{"formula": "Zr3IrC", "sg": "Cmcm", "xc": "r²SCAN", "modulus of elasticity in shear [GPa]": 70.9, "Young modulus [GPa]": 186, "Poisson's ratio (μ)": 0.31, "ρ [g/cc]": 9.10, "modulus of hydrostatic compression [GPa]": 168, "universal anisotropy": 0.33}
{"formula": "La2HfRh4As3", "sg": "P-4m2", "xc": "r²SCAN", "modulus of the hafnium nuclear quadrupole coupling e²Qq/h [MHz]": 859, "highest ν_NQR(Hf) [MHz]": 184}
{"formula": "Rb₃La₃NpSe₈", "sg": "No. 166", "xc": "r2SCAN+rVV10", "highest spin moment in any atom-centred sphere [Bohr magnetons]": 3.07}
{"formula": "Ca₂TaVO₆", "sg": "No. 2", "xc": "r2SCAN+U", "effective hole mass along a direction tilted 3° from the normal to the a–b plane [mₑ]": 6.0, "hole effective mass mh* at 3° to the [110] axis [mₑ]": 7.2, "effective mass of holes in the [1−10] direction [mₑ]": 15}
{"formula": "Zr7Zn", "sg": "P4/mmm", "xc": "r²SCAN", "resistivity–mean free path product along the worst axis [×10⁻¹⁶ Ω m²]": 17.9}
{"formula": "Tl₄I₃F", "sg": "No. 71", "xc": "r2SCAN+rVV10", "⟨q_Bader⟩(Tl) [e]": 0.64, "⟨q_Bader⟩(I) [e]": -0.59, "⟨q_Bader⟩(F) [e]": -0.80}
{"formula": "Y3PdAl2", "sg": "P4/mmm", "xc": "r²SCAN", "PDOS(EF) of yttrium 4d orbitals per eV per atom of Y": 0.41, "PDOS(EF) of palladium 4d orbitals per eV per atom of Pd": 0.16, "PDOS(EF) of aluminum 3p orbitals per eV per atom of Al": 0.24}
{"formula": "Cu₆FeGeS₈", "sg": "No. 216", "xc": "r2SCAN+SOC", "orbital moment of Cu for a-axis magnetisation [Bohr magnetons]": 0.015, "orbital moment of Fe for a-axis magnetisation [Bohr magnetons]": 0.030}
{"formula": "HfCo2SiC", "sg": "Cmcm", "xc": "r²SCAN", "resistivity–mean free path product along the worst axis [×10⁻¹⁶ Ω m²]": 53.8}
{"formula": "Cs₂Dy₂NpS₆", "sg": "No. 12", "xc": "r2SCAN+rVV10", "⟨q_Bader⟩(Cs) [e]": 0.82, "⟨q_Bader⟩(Dy) [e]": 1.96, "⟨q_Bader⟩(Np) [e]": 2.05, "⟨q_Bader⟩(S) [e]": -1.27}
{"formula": "LaZrGe₃", "sg": "No. 194", "xc": "r²SCAN", "L* (CIELAB colour)": 76, "a*": 1, "b*": 0.00, "C* (CIELAB color)": 1}
{"formula": "MnPd3In2", "sg": "P4/mmm", "xc": "r²SCAN", "EFG Vzz (Mn) [×10²¹ V/m²]": 1.77, "η of the EFG at Mn": 0.00, "modulus of the manganese nuclear quadrupole coupling e²Qq/h [MHz]": 14.1, "highest ν_NQR(Mn) [MHz]": 4.23, "EFG Vzz (In) [×10²¹ V/m²]": -2.04, "η of the EFG at In": 0.00}